Compound; Space group; Case; Method; Remark; Result
tetragonal RhTaZr2; P4/mmm; (110) slab, 4.6 Å thick film; GGA-PBEsol; -; density of states within about 0.2 eV of the Fermi level 1.094 states/eV per atom
tetragonal PtCo2Fe; P4mm; (110) slab, 5.6 Å thick film; GGA-PBEsol; -; "density of states within about 0.2 eV of the Fermi level 1.146 states/eV per atom; spin polarisation near the Fermi level -62.07 %; largest spin moment on one atom 2.987 μB"
tetragonal InCuHf2; I4/mmm; -; SOGGA; -; density of states within about 0.2 eV of the Fermi level 0.687 states/eV per atom
wolframite-type scandium niobate; -; Na dopant on a Nb site, 1 in every 4 substituted; MACE-MPA-0 (machine-learned potential); -; substitution energy 11.60 eV
Zr5Se2S2; C2/m; -; r²SCAN; -; "density of states within about 0.4 eV of the Fermi level 0.590 states/eV per atom; energy of mixing from Zr5Se4 and Zr5S4 in the I4/m structure -4.308 meV/atom"
trigonal Ti5Ge3; P-31m; Sn dopant on a Ge site, 1 in every 18 substituted; PET-MAD-S 1.6 (machine-learned potential); -; substitution energy 1.24 eV
tetragonal Cu5RuTi6; P4mm; -; GGA-PBEsol; -; density of states within about 0.4 eV of the Fermi level 0.710 states/eV per atom
rhombohedral NiPtTi2Si2; R3m; Ta dopant on a Ti site (10-fold site), 1 in every 8 substituted; HSE; doubtful: it includes the strain energy of another functional's geometry; substitution energy 1.37 eV
V2PdNi; Cmmm; -; r²SCAN; -; bulk modulus 220 GPa
Ca5Au2; C2/c; (001) surface, 7.6 Å film; r²SCAN; -; density of states within about 0.2 eV of the Fermi level 0.702 states/eV per atom
orthorhombic Ni3Co13; Amm2; -; r²SCAN; -; "density of states within about 0.4 eV of the Fermi level 0.787 states/eV per atom; spin polarisation near the Fermi level -66.97 %; largest spin moment on one atom 1.903 μB"
tetragonal Zn4AgPd5; P4/mmm; (101) slab, 11.4 Å thick film; MACE-MPA-0 (machine-learned potential); -; surface energy 1.39 J/m²
orthorhombic ReMoW2S8; Imm2; neutral Re-on-W antisite defect, 24 atoms per supercell; r²SCAN+rVV10; doubtful: the cells may differ in a second way, such as a distortion that only some of them made, so their differences needn't come from the stated change; density of states within about 0.4 eV of the Fermi level 0.365 states/eV per atom
HfFe4Ge6; I-42m; -; PET-OMat-S (machine-learned potential); -; "elastic constant C44 102.7 GPa; Poisson's ratio (Hill average) 0.261; longitudinal speed of sound in a polycrystal 5.568 km/s; transverse speed of sound in a polycrystal 3.165 km/s; elastic Debye temperature 425.2 K"
triclinic Sn8Pb2Se5Te5; P1; Sb dopant on a Te site (site 2 of 5), 1 in every 10 substituted; HSE; -; theoretical gap between filled and empty levels 0.000 eV
tetragonal CuPdV3; I4mm; neutral vacant Cu site, 25 atoms per supercell; r²SCAN; -; "mean outward shift of the defect site's first shell of neighbours -0.040 Å; largest shift of a host atom 0.135 Å"